Task: estimate the hybrid DFT (HSE06) result for Zr5Sn3Si (space group P63/mcm, hexagonal).
Answer: density of states within about 0.4 eV of the Fermi level 0.457 states/eV per atom

Task: estimate the vdW-DF-cx result for BaGe2P2 (space group P42mc, tetragonal).
Answer: calculated widest gap near the Fermi level 0.510 eV and calculated gap between filled and empty levels 0.510 eV